DFT results

Formula & Symmetry & System & Theory & Result \\
\hline
SnGaIr$_2$Sr & #67 & $\mathrm{Pb_{Sn}}$, sublattice concentration 1/6 & r2SCAN+SOC & DOS within ~0.4 eV of E$_F$ 0.437 states/eV per atom \\
Ag$_2$Ni$_3$Co$_5$ & #156 & $\mathrm{Cd_{Ag}}$ (next to 6 Ag, 3 Co and 3 Ni), 12.5% Cd doping & r2SCAN & DOS within ~0.4 eV of E$_F$ 0.769 states/eV per atom; spin polarization near E$_F$ -62.92 %; net spin magnetization integrated over the cell 43.12 μB; maximum spin magnetic moment on a single atom 1.894 μB \\
In$_2$Zr$_9$Sc & #123 & $\mathrm{Zr_{In}}^{0}$, supercell of 24 atoms & HSE06 & DOS within ~0.4 eV of E$_F$ 0.927 states/eV per atom \\
ZnPtRhHf & #119 & $\mathrm{Pt_{Zn}}^{0}$, supercell of 32 atoms & HSE06 & DOS within ~0.4 eV of E$_F$ 0.247 states/eV per atom \\
MoTa$_2$N$_3$ & #187 & $\mathrm{V_{Mo}}^{0}$, supercell of 24 atoms & revTPSS & DOS within ~0.4 eV of E$_F$ 0.317 states/eV per atom \\
Zr$_5$Ge$_3$N & #193 & $\mathrm{Hf_{Zr}}$ (8-fold site), 5% Hf doping & r2SCAN+SOC & DOS within ~0.4 eV of E$_F$ 0.426 states/eV per atom \\
SnIn$_2$Pd$_4$Ca & #166 & $\mathrm{Ge_{Sn}}$, 14.3% Ge doping & PBEsol & DOS within ~0.4 eV of E$_F$ 0.338 states/eV per atom \\
Cr$_5$B$_2$Ge & #140 & $\mathrm{V_{Cr}}^{0}$ (3-fold site), supercell of 32 atoms & r2SCAN & DOS within ~0.4 eV of E$_F$ 0.845 states/eV per atom \\